Computed values

| Formula | Symmetry | System | Theory | Remark | Result |
|---|---|---|---|---|---|
| RuAl | Pm-3m | Co on Al's site at the antiphase boundary on (110), R = 1/2[1-11], after in-plane sliding away from the ideal structure | DFT-r2SCAN | this method probably overstates the magnetism | d_NN(Co), site closest to fault plane 2.545 angstrom; nearest-neighbor distance of Co far from the fault 2.554 angstrom; V_rel (far from the fault) -1.1 Å³ |
| gas-phase ion-pair formation e⁻ + GaCl2(NMe3) → GaCl2⁻ + NMe3⁺ + e⁻ | - | - | r2SCAN-D4//ωB97X-D3(BJ) | not checked against measurements | thermodynamic threshold (T = 0 K) 5.76 eV |
| gaseous Rh(allyl)(CO)⁺ | - | doublet, cation of: (allyl)(carbonyl)rhodium | ωB97X-D3(BJ) | - | zero point energy (ZPE) 2.171 eV |
| single Ga adatom on suspended graphene with a Stone–Wales (55-77) defect | - | - | HSE06+rVV10 on r2SCAN+rVV10 geometries | not checked against measurements | ΔE‡ for passage through the sheet, relative to the landing site 5.48 eV |
| amorphous In-Ga-Zn oxide (In:Ga:Zn = 1:1:4) | - | O atom (bonded to 1 In, 1 Ga and 1 Zn; 3.65 Å from the defect) at an O vacancy holding one H (charge +1; as H on metal; the missing O was bonded to 4 Zn; nearest metals Zn at 1.9 Å, Zn at 2.1 Å, Zn at 2.4 Å, Zn at 2.8 Å and Zn at 2.9 Å) | DFT-r2SCAN | such values missed their lab check; a learned potential made the glass; the sign means little, as η is near 1 | ¹⁷O QCC (C_Q) 4.33 MHz; electric-field-gradient (EFG) asymmetry η 0.90 |
| anatase TiO₂:Y,F (1 Y replacing Ti, 1 F replacing O, 8-formula-unit cell) | - | lowest in energy of the arrangements tried, cell shape and volume relaxed, space group P1, parent anatase cell axes with a ≤ b | DFT-PBEsol | the same calculation in PBEsol on the r2SCAN+rVV10 structure missed its lab check; functionals give different space groups | ion-clamped dielectric constant in the a direction 5.75; high-frequency relative permittivity ε_∞ in the b direction 6.23; optical dielectric constant along the c axis 5.65 |
| bare (111)-oriented rhodium surface | - | N atom (in C6H18N3Sn; bonded to 2 C and Sn) of reacted Sn(NMe2)4 (split into C6H18N3Sn (on Rh) and C2H6N (on Rh)), adsorbed at a surface density of 1.01 × 10¹⁴ per cm² | r2SCAN ΔSCF on r2SCAN+rVV10 geometries | its lab check passed, but had no case like this; other products may be lower; the hole is probably overscreened in this small cell; a charge-transfer final state, so the main line may lie higher | BE(N 1s) relative to the Fermi edge with single-line experimental calibration 397.98 eV |
| amorphous oxide with a metal composition of In:Ga:Zn = 10:1:1 | - | O atom (of a hydroxyl; neighbours In at 2.18 Å (which has 5 O), In at 2.19 Å (5 O); H at 0.982 Å; 0.98 Å from the defect) at interstitial H (charge +1; as a hydroxyl; nearest metals In at 2.6 Å, In at 2.6 Å, In at 3.0 Å, In at 3.1 Å and In at 3.2 Å) | HSE06 ΔSCF on r2SCAN geometries | a learned potential made the glass; includes a lasting rearrangement of the glass; without the cell's charged background, about 0.2 eV higher per unit of positive charge | O 1s core-level binding energy shift relative to the O average in the defect-free film 1.10 eV |
| threefold-coordinated (sp²) amorphous BN | - | one He atom, diffusion bottleneck in one simulation cell, ring of 8 B + 8 N, center 2.03 Å from the nearest unperturbed host atom, closest contact d(He–B) = 2.17 Å | r2SCAN+rVV10 | the glass is a bond-switching model | hop distance over the barrier 6.0 angstrom; maximum host-atom displacement between the endpoints of the migration step 0.1 angstrom; energy barrier for that single jump from its higher-energy side at coarser settings 0.21 eV; single-jump E_a from the more stable side (coarser settings) 0.42 eV |
| 180° DW on (11-20) in wurtzite-type AlN | - | armchair inversion domain boundary, -3% biaxial strain perpendicular to the c axis | DFT-PBEsol | not checked against measurements | domain-wall energy 342.7 mJ/m²; Peierls energy barrier for one-step translation of the whole domain wall 384.7 mJ/m²; polarization change across the domain wall 297.9 μC/cm² |
| (101) face of α-cristobalite (SiO₂) bearing 4.9 single silanols (≡Si–OH) per square nanometre | - | reaction O-H* + SiH3(NSi2H6) → O-SiH2(NSi2H6)* + H2 (first ligand exchange), 1.63 nm² supercell | RPBE//r2SCAN+rVV10 | r2SCAN+rVV10 missed its lab check on barriers | E(TS) − E(adsorbed reactants) 1.68 eV; energy of the transition state with respect to the infinitely separated reactants 1.88 eV; reverse barrier from the adsorbed products 2.34 eV |
| amorphous In-Ga oxide (In:Ga = 1:1) | - | O atom (bonded to 1 In and 2 Ga; 3.91 Å from the defect) at interstitial H (charge -1; as a hydroxyl; nearest metals Ga at 2.4 Å, In at 2.6 Å, Ga at 2.9 Å, Ga at 3.0 Å and Ga at 3.1 Å) | HSE06 on r2SCAN geometries | such values missed their lab check; a learned potential made the glass; metals trap two of the electrons, and in HSE06 such forms are almost never as stable as charge +1; includes a lasting rearrangement of the glass | ¹⁷O QCC (C_Q) 5.74 MHz |
| (0001)-oriented β-Si₃N₄ with surface concentrations of 6.0 × 10¹⁴ NH₂/cm² and 6.0 × 10¹⁴ NH/cm² | - | C atom (in C5H5Mg; bonded to H, 2 C and Mg; one of 2 alike) of the adsorbed product of the step N-H* + MgCp2 → N-Mg(C5H5)* + CpH, adsorbed at a surface density of 0.67 × 10¹⁴ per cm² | PBEsol ΔSCF on r2SCAN+rVV10 geometries | its lab check passed, but had no case like this; the product may have lower forms | C 1s binding energy (referenced to the vacuum level of the adsorbate-free surface, calibrated to one measured line) 287.84 eV |
| amorphous oxide with a metal composition of In:Ga:Zn = 2:1:2 | - | O atom (bonded to 2 In and 1 Zn; 3.43 Å from the defect) at an O vacancy (charge +2; the missing O was bonded to 3 In; nearest metals In at 2.2 Å, In at 2.9 Å, In at 3.0 Å, Zn at 3.1 Å and Ga at 3.6 Å) | DFT-r2SCAN | not checked against measurements; a learned potential made the glass; without the cell's charged background, about 0.2 eV higher per unit of positive charge; with the core hole its sign may differ | initial-state contribution to the O 1s binding energy shift from the average over O atoms in the defect-free film -0.17 eV; initial-state O 1s core-level binding energy shift relative to the same atom in the defect-free structure 0.08 eV |
| the aqueous cleavage of the Si-O bond of Si(OH)2F-OSiH3 (a cluster model of SiO2) by water (helped by NH3) | - | 3 further explicit waters, etchant at 1 mol/L, associative path | LC-ωPBE-D3(BJ)/SMD//B3LYP-D4 | this method missed its lab check | G(reactant complex) − G(separated reactants) at 25 °C 9.5 kJ/mol; ΔG_TS1 referenced to the separate reactants (Si–O bond making and H transfer, T = 25 °C) 42.1 kJ/mol; G(adduct intermediate) − G(separated reactants) at 25 °C 5.1 kJ/mol; ΔG of TS2 vs. separated reactants (Si–O cleavage, 25 °C) 45.6 kJ/mol; G(product complex) − G(separated reactants) at 25 °C 14.9 kJ/mol |
| bare (0001)-oriented ruthenium surface | - | C atom (bonded to H and C, and to 3 Ru of the surface; one of 2 alike) of intact adsorbed C2H2, adsorbed at a surface density of 0.99 × 10¹⁴ per cm² | PBEsol ΔSCF on r2SCAN+rVV10 geometries | not checked against measurements | C 1s core-level shift (CLS) referenced to gas-phase C₂H₂ (C bonded to H and C) after addition of the adsorbate-free substrate's work function -2.22 eV |
| Si(GeH₃)F₂⁻ + F dissociation channel of isolated Si(GeH₃)F₃⁻ | - | - | ωB97M-V//ωB97X-D3(BJ) | not checked against measurements | energy of dissociation at 0 K 4.68 eV |
| amorphous oxide with a metal composition of In:Ga:Zn = 5:1:6 | - | O atom (neighbours Zn at 1.92 Å (which has 4 O), In at 2.15 Å (5 O), In at 2.25 Å (6 O), In at 2.33 Å (6 O)), quenched, defect-free, sample ID 4 | HSE06 ΔSCF on r2SCAN geometries | not checked against measurements; a learned potential made the glass | O 1s core-level binding energy shift relative to the O average in the defect-free film 0.11 eV |
| intermediate that forms as the OH⁻ ion splits the Si–Ge bond of an aqueous SiH(GeH₃)(SiH₃)-GeH₃ cluster used to model SiGe | - | 3 further explicit waters, etchant at 1 mol/L, direct path with no adduct; at this point: with the bond broken and a new group on the center | ωB97M-V/SMD//B3LYP-D4 | - | intrinsic atomic orbital partial charge on the central silicon atom 0.69 e; IAO atomic charge on the departing Ge atom -0.37 e; WBI(Si–O, new bond) 0.73 |
| the aqueous cleavage of the Si-N bond of Si(NH2)3-N(CH3)2 (a cluster model of SiCN) by HF2⁻ | - | 3 further explicit waters, etchant at 1 mol/L, associative path | LC-ωPBE-D3(BJ)/SMD//B3LYP-D4 | this method missed its lab check; the change with temperature is unreliable; ωB97M-V's Si-N barriers are far below those from measured etch rates | log10 of the reaction rate per bond in 1/s from the Eyring equation at 80 °C with 1 M etchant 7.6 |
| amorphous HfO2 with 6.7 OH per nm² | - | reaction O-H* + MoO2Cl2 → O-MoO2Cl* + HCl at a full inhibitor layer of ethanol (bound by EtOH + OH* → C2H5O* + H2O; 5.9 per nm²), 1.19 nm² cell, gas at 10 Pa | transition-state theory on optB88-vdW//r2SCAN+rVV10 | not checked against measurements; a surface atom is drawn up, over an unknown barrier; from a constrained structure, not a true saddle; one patch of a glass that a learned potential made; the separated products may be too high; the true top may be higher; with estimated vibrations | log10 of the net rate per site in s⁻¹ at 250 °C, ignoring competing reactions -4.8; log10 of the net rate per site in s⁻¹ at 400 °C, ignoring competing reactions -3.9; log10 of the net rate per site in s⁻¹ at 550 °C, ignoring competing reactions -3.3 |
| gaseous S(OH)2 | - | name: dihydroxosulfur | binary-encounter-Bethe (BEB) theory on Hartree-Fock orbitals with an ωB97M-V threshold | not checked against measurements | Maxwellian-averaged ionization rate coefficient at an electron temperature of 2 eV 2e-16 m³/s; Maxwellian-averaged ionization rate coefficient at an electron temperature of 3 eV 1.4e-15 m³/s; Maxwellian-averaged ionization rate coefficient at an electron temperature of 5 eV 8.5e-15 m³/s; Maxwellian-averaged ionization rate coefficient at an electron temperature of 10 eV 4.3e-14 m³/s |
| polar orthorhombic ZrO₂ whose cation sites are 6.25% Al and 6.25% Sc, with 3.12% of the O sites vacant to compensate | - | zero pressure, one Zr₂₈Al₂Sc₂O₆₂ SQS | DFT-r2SCAN | not checked against measurements; a more distorted form of the stress-free polar phase is lower | a-axis lattice parameter 5.260 angstrom; lattice constant b 5.065 angstrom; c-axis length 5.094 angstrom |
| wurtzite ZnO with Na on 16.7% of the cation sites and Al on 16.7% of the cation sites | - | stress-free, one quasi-random Zn32Na8Al8O48 cell | DFT (LDA) | not checked against measurements | piezoelectrically stiffened longitudinal sound velocity along the c axis 6.26 km/s |
| wurtzite GaN | P6₃mc | Au interstitial | DD-RSH-CAM + a hydrogenic model with r2SCAN's band mass | a lower state may be missing; spin-orbit coupling matters here, and is left out; less sure for a partly filled d or f shell; this method missed its lab check | E(0/+) - E_VBM 3.61 eV; E_CBM - E(0/+) 0.03 eV |
| reaction MoI4(g) + 2 H2O(g) → Mo(s) + O2(g) + 4 HI(g) | - | - | optB88-vdW//rev-vdW-DF2 | this method missed its lab check, putting depositions too far uphill | ΔE_rxn (electronic) 6.04 eV; Gibbs free energy of reaction at 200 °C and 1 bar partial pressure of each gas 4.43 eV; Gibbs free energy of reaction at 300 °C and 1 bar partial pressure of each gas 4.19 eV; Gibbs free energy of reaction at 400 °C and 1 bar partial pressure of each gas 3.96 eV |
| one K atom on a substrate-free 1T-HfSe₂ single layer with an isolated Se vacancy in the upper atomic plane of Se | - | - | r2SCAN+rVV10 | not checked against measurements; may not be converged | E_b(top→bottom) through the sheet, referenced to the landing site 5.08 eV; energy barrier for penetration through the sheet from below, measured from the landing site 5.05 eV |
| clean (001) surface of C54-type TiSi₂ | - | MoCl5 adsorbed on a full inhibitor layer of trimethoxy(propyl)silane (bound by Si(nPr)(OMe)3 → SiC5H13O2* + CH3O*; 1.3 per nm²), less one molecule per cell,, 1.57 nm² supercell | r2SCAN+rVV10 | the slab has a lower form | minimum Cl(molecule)–Ti(surface) distance 2.35 angstrom; minimum Mo(molecule)–Si(surface) distance 2.51 angstrom; h(Mo) of the precursor above the uppermost heavy atom of the unperturbed layer -1.7 angstrom; net Bader charge on the adsorbed molecule -2.00 e |
| an O vacancy holding one H in amorphous InGaZnO4 of low density (5.53 g/cm³) | - | mean over 3 sites with 2 In + 1 Ga around the site | DFT-HSE06 | a learned potential made the glass; not checked against measurements; the RPA puts such levels lower in energy; some of its traps are shallow in r2SCAN, and may ionise in a larger cell | E_CBM - E(-/+) -0.46 eV; depth of the ε(+1/-1) transition level below the CBM, after any downhill hop at each charge -0.68 eV |
| gaseous Mg(NMe2)(OH) | - | name: (dimethylamido)(hydroxo)magnesium | B2GP-PLYP-D3(BJ)//ωB97X-D3(BJ) | not checked against measurements; a structure keeps a stray imaginary mode | IE_ad 7.34 eV |
| rock-salt polymorph of MgO | - | (001)-oriented film under -2% biaxial strain, space group I4/mmm | r2SCAN+rVV10 | not checked against measurements | average distance from Mg to its bonded neighbors 2.071 angstrom; minimum Mg bond distance d_min 2.052 angstrom; effective number of nearest neighbors around Mg 6; maximum magnesium offset with respect to its site in the ideal structure 0.00 angstrom; maximum oxygen offset with respect to its site in the ideal structure 0.00 angstrom |
| Co | P63/mmc | free-standing 0.46 nm diameter [2-1-10] nanowire, 4 atoms per repeat | r2SCAN on rescaled PBEsol geometries | this method missed its lab check on elements' work functions | work function 4.15 eV |